Calculated properties

V5Te4 (space group C2/m) by r²SCAN → electrons per atom (filled shells, V 3d) 3.9, band centre from the Fermi level (filled shells, V 3d) -2.00 eV, electrons per atom (filled shells, Te 5s) 1.8, band centre from the Fermi level (filled shells, Te 5s) -12.27 eV, electrons per atom (filled shells, Te 5p) 4.5, band centre from the Fermi level (filled shells, Te 5p) -3.96 eV